Calculated properties

- β-GaAlO$_{3}$, +3.6% (010) biaxial strain: MACE-MPA-0+D3(BJ) (machine-learned potential) mean atomic volume 10.8 Å³ per atom
- ReSeTe (P-6m2): PBE+D3(BJ) magnetic moment 0.09 μ_B/atom